Calculated properties

| compound | space group | system | theory | remark | result |
|---|---|---|---|---|---|
| olivine-type CaYGaO4 | Pnma | - | r²SCAN+U, scaled to measurement | - | Mn²⁺ emission energy (r2SCAN+U) 1.79 eV |
| HfNb6Mo2 | C2/m | (201) surface | r²SCAN | - | surface energy σ 2.51 J m⁻² |
| tetragonal SnGaMg$_5$(112) slab | P4/mmm, tetragonal | - | r²SCAN | on (112), next to Ga and Mg | energy barrier for dissociating gaseous H$_2$ on the surface (r²SCAN) 0.734 eV; H$_2$ dissociated-state energy with the fragments next to each other (r2SCAN meta-GGA) -0.30 eV; E$_{TS}$(H$_2$ dissociation, r²SCAN) 0.73 eV |
| NdVO3 | Pnma | - | r²SCAN+U+rVV10 | 4f moments left out | net spin moment 0.00 μB/atom |
| cubic Sn$_3$Ag$_4$Se$_8$ | P4$_1$32, cubic | - | r²SCAN+rVV10 | - | density 6.73 g/cm³; energy above the convex hull of competing phases 1 meV/atom; cohesive energy E$_c$ 3.30 eV/atom |
| orthorhombic Cu$_2$SrGeSe$_4$(010) slab | Ama2, orthorhombic | - | HSE06, as a correction to r²SCAN+rVV10 | from the mean of two faces 1.4 eV apart; about 0.5 eV more on a face of like energy | HSE06 ionisation potential (IP) 4.97 eV; E$_{vac}$ − E$_{CBM}$ (HSE06, most stable face) 3.26 eV |
| Ni2TiO4 | Fd-3m | - | r²SCAN+U | - | theoretical band gap E$_g$ 2.91 eV |
| Cs2NbF6 | P-3m1 | - | r²SCAN | - | modulus of rigidity 12 GPa; modulus of elasticity 31 GPa |
| rhombohedral Co$_8$Mn$_{24}$Si$_{32}$C | R3, rhombohedral | spin-paired calculation | r²SCAN | - | average volume per atom 10.9 A^3/atom |
| wurtz-stannite CdAg$_2$SiS$_4$ | - | - | r²SCAN | - | modulus of rigidity 16 GPa; modulus of elasticity 45 GPa |
| Zr5TaSi4 | P4/m | - | r²SCAN | - | density 6.85 g/cm³; energy above the convex hull of competing phases 7 meV/atom; cohesive energy E$_c$ 6.41 eV/atom; D(E$_F$) 0.58 per eV per atom |
| orthorhombic CuNi$_2$Ti(121) slab | Pmmn, orthorhombic | spin-paired calculation | r²SCAN | - | surface energy σ 2.30 J m⁻² |
| orthorhombic V$_3$In$_{12}$FeO$_{28}$ | Imm2, orthorhombic | - | r²SCAN | - | ΔE$_f$ -1.92 eV/atom |
| hexagonal Sn$_3$GaZr$_5$(11$\bar{2}$2) slab | P6$_3$/mcm, hexagonal | - | r²SCAN | - | electron work function 3.97 eV |
| monoclinic Al$_2$Mo$_3$Si$_4$ | C2, monoclinic | - | GGA-PBEsol | - | mean formation energy of a set of vacancies 2.64 eV |
| Cd5Se4S | P3m1 | - | r²SCAN+rVV10 | - | density 5.45 g/cm³; energy above the convex hull of competing phases 5 meV/atom; cohesive energy E$_c$ 2.79 eV/atom |
| AgHg2GaSe4 | I-42m | - | HSE06 with spin-orbit coupling where it matters, at 300 K | - | density of states effective mass of holes calculated with the HSE06 hybrid functional 0.82 m_e |
| orthorhombic Zr$_3$O$_3$N$_2$ | Cmcm, orthorhombic | - | a search for surface states (r²SCAN) | may differ on a face or cut of like energy | theoretical intrusion of empty surface bands into the bulk gap 0.00 eV; theoretical extension of filled surface states into the gap from the valence band edge 0.21 eV; theoretical energy range of the band gap covered by surface states 0.21 eV |
| AgAlTe2 | I-42d | - | r²SCAN+rVV10 | - | density 5.36 g/cm³; energy above the convex hull of competing phases -32 meV/atom; cohesive energy E$_c$ 3.38 eV/atom |
| orthorhombic GaCdAgTe$_3$ | C222$_1$, orthorhombic | - | r²SCAN+rVV10 | - | average volume per atom 31.6 A^3/atom |
| Fe3Si2O8 | P21/c | (100) surface | r²SCAN | - | ionization potential (IP) 6.31 eV |
| cubic BeRh$_2$V(110) slab | Fm$\bar{3}$m, cubic | - | r²SCAN | - | carbon adsorption energy calculated with the r²SCAN functional 1.705 eV; ΔE_CH$_3$* (r2SCAN) 0.02 eV; r2SCAN adsorption energy of C relative to that of CH$_3$ 1.68 eV |
| Na2CdSe2 | Ibam | - | r²SCAN+rVV10 | - | density 4.12 g/cm³; energy above the convex hull of competing phases 39 meV/atom; cohesive energy E$_c$ 2.84 eV/atom |
| tetragonal Mg$_3$Si$_2$ | P4/mbm, tetragonal | H interstitial defect | r²SCAN | - | H–host binding energy for a single guest atom -0.01 eV; relaxation volume of one H interstitial 1.0 Å³; change in total magnetic moment of the cell on adding one H atom 0.00 μ_B |